{"formula": "bare Si(100), with buckled dimers (p(2×2))", "case": "Cl atom (in C2H6ClSi; bonded to Si) of reacted SiMe2Cl2 (split into C2H6ClSi (on Si) and Cl (on Si)), coverage 0.85 per nm²", "xc": "PBEsol ΔSCF on r2SCAN+rVV10 geometries", "remark": "its lab check passed, but had no case like this; other products may be lower", "core-level Cl 2p3/2 binding energy (from the vacuum level of the adsorbate-free surface, calibrated to one measured line) [eV]": 204.33}